First-principles data

Q: What does WC give for Ta3Ni in Pm-3n?
A: The density of states within about 0.2 eV of the Fermi level is 0.982 states/eV per atom.

Task: estimate the r2SCAN+D3(BJ) result for MgH2 in Fm-3m.
Answer: density of states within about 0.2 eV of the Fermi level 0.057 states/eV per atom

Task: estimate the DFT (PBEsol) result for TiCo2Al2 in R3m (-1% uniaxial strain along [0001]).
Answer: density of states within about 0.2 eV of the Fermi level 0.968 states/eV per atom, spin polarisation near the Fermi level -20.92 %, largest spin moment on one atom 0.677 μB, energy relative to the unstrained cell 1.020 meV/atom and uniaxial stress, positive in tension -2.134 GPa

Task: estimate the HSE06 hybrid DFT result for Hf2TaS2Se4 in P3m1 (+0.8% uniaxial strain along [0001]).
Answer: density of states within about 0.2 eV of the Fermi level 0.210 states/eV per atom

Q: What does TM give for HfTiVTe6 in P3m1 (-0.8% biaxial strain in the (0001) plane)?
A: The density of states within about 0.2 eV of the Fermi level is 0.546 states/eV per atom, the spin polarisation near the Fermi level is 41.82 % and the largest spin moment on one atom is 1.441 μB.

Q: What does HSE06 hybrid DFT give for intermetallic La₆SnPb₂ in No. 38?
A: The density of states within about 0.2 eV of the Fermi level is 0.791 states/eV per atom.

Task: estimate the DFT (PBEsol) result for Zn₅STe₄ in No. 166 (remark: doubtful).
Answer: density of states within about 0.2 eV of the Fermi level 0.363 states/eV per atom

Task: estimate the DFT-LDA result for NpAsTe in No. 129.
Answer: density of states within about 0.2 eV of the Fermi level 2.959 states/eV per atom, spin polarisation near the Fermi level 92.72 % and largest spin moment on one atom 3.522 μB

Q: What does r2SCAN meta-GGA give for the calcium lanthanum iron germanide CaLaFe₄Ge₄ in No. 123?
A: The density of states within about 0.2 eV of the Fermi level is 0.627 states/eV per atom, the spin polarisation near the Fermi level is -27.05 %, the shear modulus (Hill average) is 46.54 GPa, the Young's modulus (Hill average) is 119.4 GPa, the elastic constant C11 is 144.4 GPa and the elastic constant C12 is 63.47 GPa.

Task: estimate the DFT (PBEsol) result for intermetallic PtCuSn₆ in No. 148.
Answer: density of states within about 0.2 eV of the Fermi level 0.414 states/eV per atom

Task: estimate the HSEsol result for Ir5Ni in Cmmm (on the lattice of Co5Ni).
Answer: density of states within about 0.2 eV of the Fermi level 0.668 states/eV per atom

Q: What does AM05 give for intermetallic Mg₂NiAl in No. 194 (uniaxial strain ε = +1.5% along [1-100])?
A: The density of states within about 0.2 eV of the Fermi level is 0.353 states/eV per atom.

Q: What does r2SCAN+SOC give for intermetallic TiV₂Cr in No. 225?
A: The density of states within about 0.2 eV of the Fermi level is 1.606 states/eV per atom.

Task: estimate the DFT-LDA result for the platinum silver fluoride PtAgF₆ in No. 148 (at a pressure of 4 GPa).
Answer: density of states within about 0.2 eV of the Fermi level 0.827 states/eV per atom

Q: What does rev-vdW-DF2 give for the titanium platinum selenide TiPtSe₄ in No. 10 (keeping the TiPtS₄ lattice)?
A: The density of states within about 0.2 eV of the Fermi level is 0.315 states/eV per atom.

Task: estimate the DFT (PBEsol) result for the zinc nitride Zn₆N in No. 162.
Answer: density of states within about 0.2 eV of the Fermi level 0.334 states/eV per atom

Q: What does r2SCAN meta-GGA give for Ag2Sb2SeS5 in Cm (at 3 GPa)?
A: The density of states within about 0.2 eV of the Fermi level is 0.487 states/eV per atom.

Task: estimate the DFT (PBEsol) result for the hafnium silver silicide HfAgSi₂ in No. 129.
Answer: density of states within about 0.2 eV of the Fermi level 0.385 states/eV per atom, shear modulus (Hill average) 76.82 GPa, Young's modulus (Hill average) 193.9 GPa, elastic constant C11 226.7 GPa, elastic constant C12 122.4 GPa and elastic constant C13 88.76 GPa

Q: What does HSE06 hybrid DFT give for intermetallic Ti₄CoAg₃ in No. 123?
A: The density of states within about 0.2 eV of the Fermi level is 0.470 states/eV per atom, the spin polarisation near the Fermi level is 15.88 % and the largest spin moment on one atom is 1.724 μB.

Task: estimate the DFT (PBEsol) result for intermetallic Zr₈MnNi in No. 12.
Answer: density of states within about 0.2 eV of the Fermi level 1.219 states/eV per atom

Q: What does DFT-LDA give for Y3Ir in Cmcm (at 6 GPa)?
A: The density of states within about 0.2 eV of the Fermi level is 1.091 states/eV per atom.

Q: What does r2SCAN+D3(BJ) give for Sc2AlInTe6 in Cm?
A: The density of states within about 0.2 eV of the Fermi level is 0.073 states/eV per atom.

Q: What does HSE06 hybrid DFT give for intermetallic CoRu₇ in No. 225 (keeping the CoNi₇ lattice)?
A: The density of states within about 0.2 eV of the Fermi level is 0.511 states/eV per atom, the spin polarisation near the Fermi level is -5.59 % and the largest spin moment on one atom is 0.801 μB.

Q: What does DFT (PBEsol) give for intermetallic LaCuGa₃ in No. 107 (uniaxial strain ε = +2% along [110])?
A: The density of states within about 0.2 eV of the Fermi level is 0.329 states/eV per atom and the energy relative to the unstrained cell is 2.327 meV/atom.

Task: estimate the HSE06 hybrid DFT result for intermetallic Cu₂CoAl₂ in No. 139.
Answer: density of states within about 0.2 eV of the Fermi level 0.262 states/eV per atom, spin polarisation near the Fermi level -19.19 % and largest spin moment on one atom 2.254 μB

Task: estimate the DFT-LDA result for ZrPtGe2 in P4/nmm.
Answer: density of states within about 0.2 eV of the Fermi level 0.466 states/eV per atom

Task: estimate the DFT (PBEsol) result for TaCo2Al3 in P4/mmm.
Answer: density of states within about 0.2 eV of the Fermi level 0.509 states/eV per atom

Q: What does r2SCAN+SOC give for V4N in Pm-3m (on the lattice of Mn4N)?
A: The density of states within about 0.2 eV of the Fermi level is 0.975 states/eV per atom.

Q: What does r2SCAN meta-GGA give for La2PdNiSn2 in P-6m2 (remark: doubtful: it relaxed to a cell whose proportions differ from the given one's by over 8%)?
A: The density of states within about 0.2 eV of the Fermi level is 1.217 states/eV per atom.

Q: What does r2SCAN meta-GGA give for VWMoMn in P42/mmc (-1% uniaxial strain along [001])?
A: The density of states within about 0.2 eV of the Fermi level is 0.367 states/eV per atom, the energy relative to the unstrained cell is 1.875 meV/atom and the uniaxial stress, positive in tension is -4.380 GPa.

Q: What does r2SCAN meta-GGA give for Ni3AlZn2Ga in C2/m (-2.4% biaxial strain in the (010) plane, other dimensions held)?
A: The density of states within about 0.2 eV of the Fermi level is 0.459 states/eV per atom, the energy relative to the unstrained cell is 17.81 meV/atom and the mean in-plane stress, positive in tension is -9.456 GPa.

Q: What does DFT-LDA give for intermetallic TaCo₅Al₄ in No. 123?
A: The density of states within about 0.2 eV of the Fermi level is 0.401 states/eV per atom.